r2SCAN gives La7GaO12 [No. 1] an orientationally averaged electronic relative permittivity ε_r,∞ of 4.354 and a polarization-averaged long-wavelength refractive index of 2.087.
evGW0@r2SCAN predicts that Mg3Ga2O6 [No. 160] has a computed E_g (direct) of 4.912 eV.
r2SCAN-L gives RaCd2Sb2 [No. 164] a V/N of 34 Å^3/atom.
LDA predicts that SnSi4C [Imm2] (at 8 GPa) has an electronic density of states near the Fermi level (within about 0.2 eV) of 0.222 states/eV per atom.